Simulation summary

| compound | case | functional | Ge(central)–O(leaving) bond length [Å] |
|---|---|---|---|
| second intermediate in the aqueous cleavage of the Ge-O bond of Ge(OH)3-OGe(OH)3 (a cluster model of GeO2) by acid hydrolysis with H3O⁺ | 3 further explicit waters, etchant at 1 mol/L, associative path; at this point: adduct | B3LYP-D4/C-PCM | 1.948 |